isolated Cu⁰–Ge⁰ atom pair, lowest electronic state found, relative to the separate atoms by scalar-relativistic PBE0 (remark: not checked against measurements) -> potential energy of interaction with the atoms 2 Å apart -1.621 eV
an isolated pair of neutral F and Au atoms, lowest electronic state found, relative to the separate atoms by scalar-relativistic CCSD(T) (remark: not checked against measurements) -> potential energy of interaction with the atoms 0.6 Å apart 586.4 eV, potential energy of interaction with the atoms 0.7 Å apart 334.9 eV, potential energy of interaction with the atoms 0.8 Å apart 198.9 eV, potential energy of interaction with the atoms 0.9 Å apart 120.5 eV, potential energy of interaction with the atoms 1 Å apart 72.77 eV, potential energy of interaction with the atoms 1.1 Å apart 42.90 eV
isolated Al⁰–Mo⁰ atom pair, lowest electronic state found, relative to the separate atoms by scalar-relativistic CCSD(T) (remark: not checked against measurements) -> potential energy of interaction with the atoms 0.6 Å apart 599.3 eV, potential energy of interaction with the atoms 0.7 Å apart 365.7 eV, potential energy of interaction with the atoms 0.8 Å apart 236.5 eV, potential energy of interaction with the atoms 1 Å apart 102.9 eV, potential energy of interaction with the atoms 1.1 Å apart 66.69 eV, potential energy of interaction with the atoms 1.2 Å apart 43.36 eV
an isolated pair of neutral Cd and Sn atoms, lowest electronic state found, relative to the separate atoms by scalar-relativistic Hartree-Fock (remark: not checked against measurements) -> potential energy of interaction with the atoms 2.4 Å apart 0.660 eV, potential energy of interaction with the atoms 2.6 Å apart 0.080 eV
an isolated pair of neutral Zn and Ta atoms, lowest electronic state found, relative to the separate atoms by scalar-relativistic Hartree-Fock (remark: not checked against measurements; lacks spin-orbit coupling, which matters here) -> potential energy of interaction with the atoms 1.6 Å apart 14.20 eV, potential energy of interaction with the atoms 1.8 Å apart 7.084 eV, potential energy of interaction with the atoms 2 Å apart 3.313 eV, potential energy of interaction with the atoms 2.2 Å apart 1.470 eV, potential energy of interaction with the atoms 2.4 Å apart 0.619 eV, potential energy of interaction with the atoms 2.6 Å apart 0.263 eV
an isolated pair of neutral Ni and Hf atoms, lowest electronic state found, relative to the separate atoms by scalar-relativistic CCSD(T) (remark: not checked against measurements; lacks spin-orbit coupling, which matters here; less sure, as one determinant describes the pair poorly) -> potential energy of interaction with the atoms 1.5 Å apart 7.054 eV, potential energy of interaction with the atoms 2 Å apart -2.614 eV
isolated Mn⁰–Os⁰ atom pair, lowest electronic state found, relative to the separate atoms by scalar-relativistic ωB97M-V (remark: not checked against measurements; lacks spin-orbit coupling, which matters here) -> potential energy of interaction with the atoms 1.6 Å apart 4.664 eV, potential energy of interaction with the atoms 1.8 Å apart 1.889 eV, potential energy of interaction with the atoms 2 Å apart 0.256 eV
isolated C⁰–Mo⁰ atom pair, lowest electronic state found, relative to the separate atoms by scalar-relativistic MP2 (remark: not checked against measurements) -> potential energy of interaction with the atoms 0.4 Å apart 1002.8 eV, potential energy of interaction with the atoms 0.45 Å apart 724.9 eV, potential energy of interaction with the atoms 0.5 Å apart 537.6 eV, potential energy of interaction with the atoms 0.6 Å apart 309.8 eV, potential energy of interaction with the atoms 0.7 Å apart 180.7 eV, potential energy of interaction with the atoms 0.8 Å apart 104.7 eV
isolated Ar⁰–Xe⁰ atom pair, lowest electronic state found, relative to the separate atoms by scalar-relativistic MP2 (remark: the same calculation in r2SCAN missed its lab check on noble gases' repulsion below 80 eV) -> potential energy of interaction with the atoms 1.5 Å apart 36.11 eV, potential energy of interaction with the atoms 1.6 Å apart 27.27 eV, potential energy of interaction with the atoms 1.8 Å apart 15.75 eV, potential energy of interaction with the atoms 2 Å apart 8.924 eV, potential energy of interaction with the atoms 2.2 Å apart 4.931 eV, potential energy of interaction with the atoms 2.4 Å apart 2.649 eV
isolated Pd⁰–I⁰ atom pair, lowest electronic state found, relative to the separate atoms by scalar-relativistic r2SCAN (remark: not checked against measurements) -> potential energy of interaction with the atoms 0.35 Å apart 9094.4 eV, potential energy of interaction with the atoms 0.4 Å apart 6300.7 eV, potential energy of interaction with the atoms 0.45 Å apart 4566.5 eV, potential energy of interaction with the atoms 0.5 Å apart 3396.1 eV, potential energy of interaction with the atoms 0.6 Å apart 1930.3 eV, potential energy of interaction with the atoms 0.7 Å apart 1115.1 eV
an isolated pair of neutral Na and Sc atoms, lowest electronic state found, relative to the separate atoms by scalar-relativistic r2SCAN (remark: not checked against measurements) -> potential energy of interaction with the atoms 0.4 Å apart 1056.8 eV, potential energy of interaction with the atoms 0.45 Å apart 765.0 eV, potential energy of interaction with the atoms 0.5 Å apart 557.1 eV, potential energy of interaction with the atoms 0.6 Å apart 313.3 eV, potential energy of interaction with the atoms 0.7 Å apart 191.0 eV, potential energy of interaction with the atoms 0.8 Å apart 125.3 eV
isolated Se⁰–Y⁰ atom pair, lowest electronic state found, relative to the separate atoms by scalar-relativistic PBE0 (remark: not checked against measurements) -> potential energy of interaction with the atoms 0.7 Å apart 645.7 eV, potential energy of interaction with the atoms 0.8 Å apart 396.3 eV, potential energy of interaction with the atoms 0.9 Å apart 255.8 eV, potential energy of interaction with the atoms 1 Å apart 169.1 eV, potential energy of interaction with the atoms 1.1 Å apart 112.1 eV, potential energy of interaction with the atoms 1.2 Å apart 74.51 eV
an isolated pair of neutral Ge and Xe atoms, lowest electronic state found, relative to the separate atoms by scalar-relativistic LDA (remark: not checked against measurements) -> potential energy of interaction with the atoms 2.2 Å apart 1.366 eV, potential energy of interaction with the atoms 2.4 Å apart 0.233 eV, potential energy of interaction with the atoms 2.6 Å apart -0.245 eV, potential energy of interaction with the atoms 2.8 Å apart -0.402 eV, potential energy of interaction with the atoms 3 Å apart -0.408 eV
isolated Be⁰–Kr⁰ atom pair, lowest electronic state found, relative to the separate atoms by scalar-relativistic ωB97M-V (remark: not checked against measurements) -> potential energy of interaction with the atoms 2.4 Å apart 0.701 eV, potential energy of interaction with the atoms 2.6 Å apart 0.434 eV, potential energy of interaction with the atoms 2.8 Å apart 0.257 eV, potential energy of interaction with the atoms 3 Å apart 0.144 eV, potential energy of interaction with the atoms 3.25 Å apart 0.062 eV, potential energy of interaction with the atoms 3.5 Å apart 0.019 eV
isolated Ni⁰–Ta⁰ atom pair, lowest electronic state found, relative to the separate atoms by scalar-relativistic PBE0 (remark: not checked against measurements) -> potential energy of interaction with the atoms 0.8 Å apart 390.9 eV, potential energy of interaction with the atoms 0.9 Å apart 224.5 eV
an isolated pair of neutral H and Ar atoms, lowest electronic state found, relative to the separate atoms by scalar-relativistic CCSD(T) (remark: not checked against measurements) -> potential energy of interaction with the atoms 2 Å apart 0.406 eV, potential energy of interaction with the atoms 2.2 Å apart 0.219 eV, potential energy of interaction with the atoms 2.4 Å apart 0.112 eV, potential energy of interaction with the atoms 2.6 Å apart 0.053 eV
isolated S⁰–Zr⁰ atom pair, lowest electronic state found, relative to the separate atoms by scalar-relativistic PBE0 (remark: not checked against measurements) -> potential energy of interaction with the atoms 1.1 Å apart 74.03 eV, potential energy of interaction with the atoms 1.2 Å apart 47.30 eV, potential energy of interaction with the atoms 1.3 Å apart 30.01 eV, potential energy of interaction with the atoms 1.4 Å apart 17.92 eV, potential energy of interaction with the atoms 1.5 Å apart 9.380 eV, potential energy of interaction with the atoms 1.6 Å apart 3.562 eV
isolated Ti⁰–Pt⁰ atom pair, lowest electronic state found, relative to the separate atoms by scalar-relativistic MP2 (remark: not checked against measurements; lacks spin-orbit coupling, which matters here; far from CCSD(T), as second order isn't enough) -> potential energy of interaction with the atoms 1.4 Å apart 13.92 eV, potential energy of interaction with the atoms 1.5 Å apart 5.400 eV, potential energy of interaction with the atoms 1.6 Å apart 0.206 eV, potential energy of interaction with the atoms 1.8 Å apart -4.627 eV
isolated He⁰–W⁰ atom pair, lowest electronic state found, relative to the separate atoms by scalar-relativistic r2SCAN (remark: not checked against measurements; lacks spin-orbit coupling, which matters here) -> potential energy of interaction with the atoms 0.6 Å apart 142.7 eV, potential energy of interaction with the atoms 0.7 Å apart 85.11 eV, potential energy of interaction with the atoms 0.8 Å apart 52.78 eV, potential energy of interaction with the atoms 0.9 Å apart 33.46 eV, potential energy of interaction with the atoms 1 Å apart 21.32 eV, potential energy of interaction with the atoms 1.1 Å apart 13.59 eV
isolated Xe⁰–Pb⁰ atom pair, lowest electronic state found, relative to the separate atoms by scalar-relativistic r2SCAN (remark: not checked against measurements; lacks spin-orbit coupling, which matters here) -> potential energy of interaction with the atoms 1.2 Å apart 170.1 eV, potential energy of interaction with the atoms 1.3 Å apart 115.6 eV, potential energy of interaction with the atoms 1.4 Å apart 79.91 eV, potential energy of interaction with the atoms 1.5 Å apart 55.99 eV, potential energy of interaction with the atoms 1.6 Å apart 39.56 eV, potential energy of interaction with the atoms 1.8 Å apart 19.95 eV
isolated Mg⁰–Ru⁰ atom pair, lowest electronic state found, relative to the separate atoms by scalar-relativistic Hartree-Fock (remark: not checked against measurements) -> potential energy of interaction with the atoms 1.1 Å apart 61.87 eV, potential energy of interaction with the atoms 1.2 Å apart 40.74 eV, potential energy of interaction with the atoms 1.3 Å apart 27.55 eV, potential energy of interaction with the atoms 1.4 Å apart 18.52 eV, potential energy of interaction with the atoms 1.5 Å apart 12.67 eV, potential energy of interaction with the atoms 1.6 Å apart 8.855 eV
isolated Si⁰–Sb⁰ atom pair, lowest electronic state found, relative to the separate atoms by scalar-relativistic ωB97M-V (remark: not checked against measurements) -> potential energy of interaction with the atoms 1.3 Å apart 34.37 eV, potential energy of interaction with the atoms 1.4 Å apart 22.53 eV, potential energy of interaction with the atoms 1.5 Å apart 14.15 eV, potential energy of interaction with the atoms 1.6 Å apart 8.230 eV, potential energy of interaction with the atoms 1.8 Å apart 1.322 eV, potential energy of interaction with the atoms 2 Å apart -1.598 eV
isolated As⁰–Cd⁰ atom pair, lowest electronic state found, relative to the separate atoms by scalar-relativistic r2SCAN (remark: not checked against measurements) -> potential energy of interaction with the atoms 0.3 Å apart 9673.3 eV, potential energy of interaction with the atoms 0.35 Å apart 6496.3 eV, potential energy of interaction with the atoms 0.4 Å apart 4583.1 eV, potential energy of interaction with the atoms 0.45 Å apart 3261.4 eV, potential energy of interaction with the atoms 0.5 Å apart 2321.2 eV, potential energy of interaction with the atoms 0.6 Å apart 1269.4 eV
isolated C⁰–Hf⁰ atom pair, lowest electronic state found, relative to the separate atoms by scalar-relativistic ωB97M-V (remark: not checked against measurements) -> potential energy of interaction with the atoms 0.2 Å apart 6932.1 eV, potential energy of interaction with the atoms 0.25 Å apart 4207.6 eV, potential energy of interaction with the atoms 0.3 Å apart 2737.8 eV, potential energy of interaction with the atoms 0.35 Å apart 1848.7 eV, potential energy of interaction with the atoms 0.4 Å apart 1278.3 eV, potential energy of interaction with the atoms 0.45 Å apart 905.6 eV
isolated C⁰–Os⁰ atom pair, lowest electronic state found, relative to the separate atoms by scalar-relativistic Hartree-Fock (remark: not checked against measurements) -> potential energy of interaction with the atoms 0.5 Å apart 695.2 eV, potential energy of interaction with the atoms 0.6 Å apart 386.5 eV, potential energy of interaction with the atoms 0.7 Å apart 220.9 eV
isolated Cu⁰–As⁰ atom pair, lowest electronic state found, relative to the separate atoms by scalar-relativistic Hartree-Fock (remark: not checked against measurements) -> potential energy of interaction with the atoms 0.6 Å apart 837.7 eV, potential energy of interaction with the atoms 0.7 Å apart 483.3 eV, potential energy of interaction with the atoms 0.8 Å apart 289.1 eV, potential energy of interaction with the atoms 0.9 Å apart 169.4 eV, potential energy of interaction with the atoms 1 Å apart 100.1 eV, potential energy of interaction with the atoms 1.1 Å apart 61.15 eV
isolated Ar⁰–Ge⁰ atom pair, lowest electronic state found, relative to the separate atoms by scalar-relativistic CCSD(T) (remark: not checked against measurements) -> potential energy of interaction with the atoms 0.4 Å apart 2065.9 eV, potential energy of interaction with the atoms 0.45 Å apart 1525.8 eV, potential energy of interaction with the atoms 0.5 Å apart 1125.8 eV, potential energy of interaction with the atoms 0.6 Å apart 608.6 eV, potential energy of interaction with the atoms 0.7 Å apart 356.4 eV, potential energy of interaction with the atoms 0.8 Å apart 224.9 eV
isolated Si⁰–Cd⁰ atom pair, lowest electronic state found, relative to the separate atoms by scalar-relativistic Hartree-Fock (remark: not checked against measurements) -> potential energy of interaction with the atoms 1.8 Å apart 4.771 eV, potential energy of interaction with the atoms 2 Å apart 1.971 eV, potential energy of interaction with the atoms 2.2 Å apart 0.584 eV, potential energy of interaction with the atoms 2.4 Å apart -0.033 eV
isolated S⁰–Fe⁰ atom pair, lowest electronic state found, relative to the separate atoms by scalar-relativistic LDA (remark: not checked against measurements) -> potential energy of interaction with the atoms 0.2 Å apart 7939.4 eV, potential energy of interaction with the atoms 0.25 Å apart 5023.7 eV, potential energy of interaction with the atoms 0.3 Å apart 3280.9 eV, potential energy of interaction with the atoms 0.35 Å apart 2225.5 eV, potential energy of interaction with the atoms 0.4 Å apart 1551.5 eV, potential energy of interaction with the atoms 0.45 Å apart 1108.9 eV
Zr–Zr pair (neutral atoms, isolated), lowest electronic state found, relative to the separate atoms by scalar-relativistic r2SCAN (remark: not checked against measurements) -> potential energy of interaction with the atoms 0.3 Å apart 9826.1 eV, potential energy of interaction with the atoms 0.4 Å apart 4669.6 eV, potential energy of interaction with the atoms 0.45 Å apart 3344.8 eV, potential energy of interaction with the atoms 0.5 Å apart 2386.2 eV, potential energy of interaction with the atoms 0.6 Å apart 1313.0 eV, potential energy of interaction with the atoms 0.7 Å apart 787.5 eV
isolated Cl⁰–Sr⁰ atom pair, lowest electronic state found, relative to the separate atoms by scalar-relativistic PBE0 (remark: not checked against measurements) -> potential energy of interaction with the atoms 0.5 Å apart 1237.1 eV, potential energy of interaction with the atoms 0.6 Å apart 707.3 eV, potential energy of interaction with the atoms 0.7 Å apart 443.0 eV, potential energy of interaction with the atoms 0.8 Å apart 291.6 eV, potential energy of interaction with the atoms 0.9 Å apart 194.7 eV, potential energy of interaction with the atoms 1 Å apart 129.3 eV
an isolated pair of neutral K and Fe atoms, lowest electronic state found, relative to the separate atoms by scalar-relativistic r2SCAN (remark: not checked against measurements) -> potential energy of interaction with the atoms 1.8 Å apart 2.181 eV, potential energy of interaction with the atoms 2 Å apart 0.807 eV, potential energy of interaction with the atoms 2.2 Å apart 0.042 eV, potential energy of interaction with the atoms 2.4 Å apart -0.413 eV